Calculated properties

Compound; Space group; Case; Theory; Remark; Result
MoMg3O6; R3, rhombohedral; substitutional Sb impurity at the Mg site (site 1 of 3), site fraction 1/21; rev-vdW-DF2; doubtful; "M_tot per cell 0.064 Bohr magnetons; largest local magnetic moment (spin contribution) 0.021 Bohr magnetons"
Sn4PbSeTe4; I4/mmm, tetragonal; -; GGA-PBEsol; -; volume 30.5 A^3/atom
Au5Y3; P-62m, hexagonal; -; HSE; -; DOS near EF (about ±0.4 eV) 0.485 states/eV per atom
Zn6Au3La2; P31m, trigonal; neutral Au monovacancy, 33 atoms per supercell; HSE; -; DOS near EF (about ±0.4 eV) 0.486 states/eV per atom
(010)-oriented ZnBaO2 surface; Pna2_1, orthorhombic; 11.0 Å thick film; r²SCAN; -; calculated bandgap 2.58 eV
Pb2MgS2Se; P3m1, trigonal; neutral Pb monovacancy (next to 3 S and 3 Se), vs. pure elements, 24 atoms/cell; MACE-MPA-0 (machine-learned potential); -; ΔEf 1.58 eV
KAsH; P1, triclinic; -; PET-MAD-S 1.6 (machine-learned potential); -; volume 27.6 A^3/atom
PdRhSrP2; I-4m2, tetragonal; -; r2SCAN+rVV10; -; E_form -0.91 eV per atom
Cu8Fe; I4/mmm, tetragonal; -; r²SCAN; not the ground state; net magnetic moment μ 0.34 μ_B/atom
Cu4Co; -; (0001) thin film, parent-cubic {111} orientation, thickness of about 10 Å, with replacement of the outermost copper by silver; PBEsol+DMFT; -; calculated bandgap 0.00 eV
(100)-oriented SnPtRuSc surface; I-4m2, tetragonal; 4.3 Å thick film; HSE; -; work function Φ 3.59 eV
(100)-oriented In5As4Sb surface; Imm2, orthorhombic; 6.6 Å thick film; r²SCAN; -; calculated bandgap 0.69 eV
Ga2Co21B6; Fm-3m, cubic; substitutional C impurity at the B site, site fraction 1/6; r2SCAN+rVV10; -; ΔE_sub 1.03 eV
Ir4Co4RhTi3; P2/m, monoclinic; -; PET-OMat-S (machine-learned potential); -; volume 13.2 A^3/atom
TaMoS2Se2; -; I substituting for S (next to 2 Mo and 1 Ta) in a sheet, 1 in 12; r²SCAN; -; ΔE_sub 0.42 eV
Mg7In; C2/m; neutral N interstitial, 32-atom cell; HSE; -; DOS near EF (about ±0.4 eV) 0.348 states/eV per atom